DFT results

- Ca5Mg(11-20) surface in No. 187, d_slab = 3.8 Å: HSE06 hybrid DFT (remark: doubtful: it includes the strain energy of another functional's geometry) γ_surf 0.49 J/m²
- Ag2Zn8Ga in C2/m, (001) surface, 12.7 Å film: r2SCAN meta-GGA average DOS within approximately ±0.2 eV of the Fermi level 0.259 states/eV per atom
- CdGaInSe2Te2 in No. 5: HISS+SOC calculated width of the largest electronic gap close to EF 1.981 eV, calculated E_LUMO − E_HOMO 1.981 eV
- Co2Sc3Zn3 in No. 189, neutral missing zinc atom, calculated in a cell of 24 atoms: HSE06 hybrid DFT average DOS within approximately ±0.4 eV of the Fermi level 0.535 states/eV per atom
- zirconium tungstate in No. 31, neutral missing tungsten atom (site 2 of 2), supercell size: 44 atoms, reference: pure elements: MS-PBEl (remark: doubtful: it includes the strain energy of another functional's geometry) E_f 12.72 eV
- AcFI2, tellurium dopant on an iodine site in a sheet, on 1 of 18 sublattice sites: HISS (remark: doubtful: differences from other cells or methods may come from unequal k-meshes, smearings or other settings) calculated width of the largest electronic gap close to EF 2.469 eV
- Al2O9Sr3Ta in No. 164, silicon dopant on an aluminum site, on 1 of 6 sublattice sites: HSE06 hybrid DFT average DOS within approximately ±0.4 eV of the Fermi level 0.268 states/eV per atom
- Ti2Ni in Fd-3m, V substituting for Ti (6-fold site), 1 in 16: r2SCAN meta-GGA average DOS within approximately ±0.4 eV of the Fermi level 1.316 states/eV per atom
- aluminum nitride(110) surface in No. 136, d_slab = 5.6 Å: HLE17 E_vac − E_VBM 7.10 eV; vs observed: AlN (P63mc): ionisation energy = 9.5 eV (air-exposed epitaxial film, unchanged after sputter and anneal, synchrotron ARUPS)
- Ag3AuCu4Pt6 in No. 1: DFT (PBEsol) E_form -0.01 eV/atom
- MgCdS2 in Pna21, (100) surface, 7.1 Å film: HSE06 hybrid DFT calculated Eg^dir 3.446 eV
- ilmenite-type CuO3V in No. 148, iron dopant on a vanadium site, on 1 of 8 sublattice sites: DFT (PBEsol) M_tot per cell 3 μ_B, largest atomic spin magnetic moment 1.746 μ_B
- CuNiRuTa in No. 47, scandium dopant on a tantalum site, on 1 of 8 sublattice sites: HSE06 hybrid DFT average DOS within approximately ±0.4 eV of the Fermi level 0.214 states/eV per atom
- CoPt2Cu in R-3m: DFT (PBEsol) (remark: without LO-TO splitting) highest phonon wavenumber at q = 0 (without LO–TO splitting) 252 cm^-1
- SnTiZr2 in No. 123, hafnium dopant on a zirconium site, on 1 of 16 sublattice sites: GAM (remark: doubtful: it includes the strain energy of another functional's geometry) ΔE_sub 0.14 eV
- GeO8SrV2(100) surface in No. 12, d_slab = 4.2 Å: DFT (PBEsol) electron affinity χ 5.30 eV